Calculated properties

With r2SCAN+rVV10, we obtain for rhodium trifluoride (01-12) deposited on tungsten disulfide (0001) an ideal work of separation of 0.34 J/m², a shortest distance across the interface of 2.69 angstrom and a potential step due to the interface dipole of 2.18 eV. With r2SCAN+rVV10, we obtain for the orthorhombic perovskite-structured lanthanum indate (001)–cobalt(0001) interface (remark: this method failed a lab check: a work of adhesion's change between two substrates) an ideal work of separation of 1.77 J/m², a W_ad (capped at 2γ_metal) of 1.77 J/m² and an angle of contact of 108 degrees.